Hf₃TiO₈ (001) surface (space group Immm, no. 71), 10.0 Å film by DFT (PBEsol) -> electron affinity χ 5.48 eV
ZnSnO₃ (001) surface (space group C2/m, no. 12), 7.5 Å film by DFT (PBEsol) -> electron affinity χ 5.97 eV
Rb₄PtPdC₄ (112̄0) surface (space group P3̄m1, no. 164), 10.7 Å film by revPBE -> electron affinity χ 0.41 eV
CdI2-type PtSe₂, 2D sheet, 2 layers by DFT-LDA -> electron affinity χ 4.88 eV